We ran DFT (LDA) on antipolar orthorhombic (Pbca) Hf0.5Zr0.5O2 with Tm on 12.5% of the cation sites and compensating vacancies on 3.12% of the O sites (stress-free, one quasi-random Hf14Zr14Tm4O62 cell) (remark: not checked against measurements) and found that its energy relative to the polar o-phase (Pca2_1) is -0.2 meV per formula unit.